Within r2SCAN, rhombohedral Mg2InSbO6 [R3, rhombohedral] is found to have a rms displacement along one axis at 298 K (Mg) of 0.071 Å, a rms displacement along one axis at 298 K (In) of 0.061 Å, a rms displacement along one axis at 298 K (Sb) of 0.052 Å and a rms displacement along one axis at 298 K (O) of 0.071 Å.
Holes in La3BiO7 [Cmcm] was studied in HSE06 + spin-orbit coupling, where its Seebeck coefficient at 600 K (doping 1e+18 per cm³) equals 713 μV/K, its Seebeck coefficient at 600 K (doping 1e+19 per cm³) equals 514 μV/K, its Seebeck coefficient at 600 K (doping 1e+20 per cm³) equals 319 μV/K and its Seebeck coefficient at 600 K (doping 1e+21 per cm³) equals 141 μV/K.
defect chalcopyrite HgAl2Se4 (at 600 K) was studied in r2SCAN, where its lattice thermal conductivity (a) equals 0.98 W/(m K), its lattice thermal conductivity (b) equals 0.98 W/(m K) and its lattice thermal conductivity (c) equals 0.95 W/(m K).
monoclinic Y2CoMnO6 [P2_1/c, monoclinic] (at 300 K) was studied in r2SCAN+U, where its frequency below which heat is carried in 100 nm grains (50%) equals 89 cm-1 and its frequency below which heat is carried in 100 nm grains (90%) equals 261 cm-1.
monoclinic Al2Se2S [C2/m, monoclinic] (at 300 K) was studied in r2SCAN+rVV10, where its lattice thermal conductivity (a) equals 1.1 W/(m K), its lattice thermal conductivity (b) equals 7.9 W/(m K) and its lattice thermal conductivity (c) equals 6.7 W/(m K).
tetragonal Ta3W [P4/mmm, tetragonal] was studied in r2SCAN, where its highest phonon energy equals 23 meV.
cubic Pd3In [Pm-3m, cubic] was studied in r2SCAN, where its mean on site force constant (Pd) equals 112 N/m and its mean on site force constant (In) equals 112 N/m.
monoclinic Pb2CdUO6 [P2_1/c, monoclinic] was studied in r2SCAN + spin-orbit coupling, where its undoped conductivity over relaxation time (best conducting, 900 K) equals 0.00036 ×10¹⁸ per Ω m s, its undoped conductivity over relaxation time (second, 900 K) equals 0.00032 ×10¹⁸ per Ω m s and its undoped conductivity over relaxation time (third, 900 K) equals 0.00022 ×10¹⁸ per Ω m s.